{"compound": "Cs₂FeF₅", "space_group": "No. 123", "method": "r²SCAN+U", "density ρ [g/cm³]": 3.95}
{"compound": "NH₄H₂PO₂", "space_group": "No. 67", "method": "r²SCAN+D4", "density ρ [g/cm³]": 1.69, "E_hull (compound itself excluded from the hull) [meV per atom]": 20, "expt.": "density 1.634 g/cm³ (298 K)"}
{"compound": "LiMn₆Ga₂Ge₄", "space_group": "No. 191", "method": "DFT-PBE", "density ρ [g/cm³]": 6.81, "E_hull (compound itself excluded from the hull) [meV per atom]": 21, "cohesive energy Ec [eV/atom]": 3.61, "density of states at the Fermi energy [per eV per atom]": 0.52}
{"compound": "Lu₂In₂Hf₃O₁₂", "space_group": "No. 1", "method": "DFT-PBE", "density ρ [g/cm³]": 9.02, "E_hull (compound itself excluded from the hull) [meV per atom]": 31, "cohesive energy Ec [eV/atom]": 6.62}
{"compound": "UO₂(OH)", "space_group": "No. 8", "method": "r²SCAN+rVV10", "density ρ [g/cm³]": 8.35, "E_hull (compound itself excluded from the hull) [meV per atom]": 118, "cohesive energy Ec [eV/atom]": 6.04}
{"compound": "MgFe(CN)₄", "space_group": "No. 65", "system": "spin polarization neglected", "method": "DFT-r2SCAN", "density ρ [g/cm³]": 2.35, "cohesive energy Ec [eV/atom]": 5.53}
{"compound": "PtCOI2", "space_group": "P-1", "method": "r²SCAN+rVV10", "density ρ [g/cm³]": 5.51, "E_hull (compound itself excluded from the hull) [meV per atom]": 118, "cohesive energy Ec [eV/atom]": 4.32}
{"compound": "TiZnGa2", "space_group": "P42/mmc", "method": "DFT-r2SCAN", "density ρ [g/cm³]": 7.07, "E_hull (compound itself excluded from the hull) [meV per atom]": -8, "cohesive energy Ec [eV/atom]": 3.37, "density of states at the Fermi energy [per eV per atom]": 0.27}
{"compound": "CsCuZrTe₃", "space_group": "No. 63", "method": "r²SCAN+rVV10", "density ρ [g/cm³]": 5.82, "E_hull (compound itself excluded from the hull) [meV per atom]": -33, "cohesive energy Ec [eV/atom]": 4.04}
{"compound": "PbAu₂O₂", "space_group": "No. 15", "method": "r²SCAN+rVV10", "density ρ [g/cm³]": 12.01, "E_hull (compound itself excluded from the hull) [meV per atom]": 82, "cohesive energy Ec [eV/atom]": 3.79}
{"compound": "BaIr", "space_group": "No. 62", "method": "DFT-r2SCAN", "density ρ [g/cm³]": 8.92, "cohesive energy Ec [eV/atom]": 4.87, "density of states at the Fermi energy [per eV per atom]": 0.30}
{"compound": "Rb₂LiNbS₄", "space_group": "No. 70", "method": "r²SCAN+rVV10", "density ρ [g/cm³]": 2.88, "E_hull (compound itself excluded from the hull) [meV per atom]": 9, "cohesive energy Ec [eV/atom]": 4.23}
{"compound": "Eu₂Pb", "space_group": "No. 62", "method": "DFT-r2SCAN", "density ρ [g/cm³]": 8.29, "E_hull (compound itself excluded from the hull) [meV per atom]": -61, "cohesive energy Ec [eV/atom]": 3.08, "density of states at the Fermi energy [per eV per atom]": 0.12}
{"compound": "LaVTeO6", "space_group": "P-421m", "method": "r²SCAN+rVV10", "density ρ [g/cm³]": 5.40, "E_hull (compound itself excluded from the hull) [meV per atom]": 157, "cohesive energy Ec [eV/atom]": 5.62}
{"compound": "HfCrSi", "space_group": "No. 62", "system": "spin polarization neglected", "method": "DFT-r2SCAN", "density ρ [g/cm³]": 9.56, "cohesive energy Ec [eV/atom]": 5.37, "density of states at the Fermi energy [per eV per atom]": 0.46}
{"compound": "Mn₅NbO₁₂", "space_group": "No. 12", "method": "DFT-r2SCAN", "density ρ [g/cm³]": 5.29, "E_hull (compound itself excluded from the hull) [meV per atom]": 13, "cohesive energy Ec [eV/atom]": 5.32, "density of states at the Fermi energy [per eV per atom]": 0.13}